We ran MACE-MPA-0 (machine-learned potential) on AgLaSe3Sr in Cmcm and found that its lowest zone-center optical phonon frequency (negative if imaginary) is 40.16 1/cm.
When C2CuNa in P4/mmm is calculated with PET-MAD-S 1.6 (machine-learned potential), the lowest zone-center optical phonon frequency (negative if imaginary) is 83.50 1/cm.
When montroydite (HgO) (+2% biaxial strain in the (001) plane) is calculated with LDA, the lowest zone-center optical phonon frequency (negative if imaginary) is 36.84 1/cm.
When Ga2TaAsO8 in Cmmm is calculated with r2SCAN, the lowest zone-center optical phonon frequency (negative if imaginary) is -64.42 1/cm, the ⟨ε∞⟩ is 4.556 and the long-wavelength index of refraction (isotropic average) is 2.135.
When La2CuBiS5 in Ima2 is calculated with PET-OMat-S (machine-learned potential), the lowest zone-center optical phonon frequency (negative if imaginary) is -42.17 1/cm.
When CdGa2Nb in P4/mmm is calculated with PBEsol, the lowest zone-center optical phonon frequency (negative if imaginary) is 124.7 1/cm.
We ran r2SCAN on Au2Nb5Ta3 in Amm2 (at 2 GPa) and found that its lowest zone-center optical phonon frequency (negative if imaginary) is 42.21 1/cm.
When HfTiGe4 in Amm2 is calculated with HSE06, the lowest zone-center optical phonon frequency (negative if imaginary) is 96.19 1/cm.
When NbO4Sc in P2/c (on the lattice of AlNbO4) is calculated with r2SCAN, the lowest zone-center optical phonon frequency (negative if imaginary) is -116.7 1/cm, the ⟨ε∞⟩ is 5.185 and the long-wavelength index of refraction (isotropic average) is 2.277.
When KRhSe2 in R-3m is calculated with r2SCAN, the lowest zone-center optical phonon frequency (negative if imaginary) is 104.8 1/cm, the mean phonon thermal conductivity κph at a temperature of 300 K is 6.142 W/m-K, the κph(300 K) perpendicular to the c axis is 7.831 W/m-K, the lattice thermal conductivity parallel to c (300 K) is 2.765 W/m-K and the orientation-averaged phonon thermal conductivity at room temperature for isotopically pure material is 6.273 W/m-K.
When CdHg2MnS4 in Cm is calculated with MACE-MPA-0 (machine-learned potential) (remark: not the ground state), the lowest zone-center optical phonon frequency (negative if imaginary) is 27.07 1/cm.
When PbSb4SnZn2 in I-4 is calculated with r2SCAN, the lowest zone-center optical phonon frequency (negative if imaginary) is 42.75 1/cm.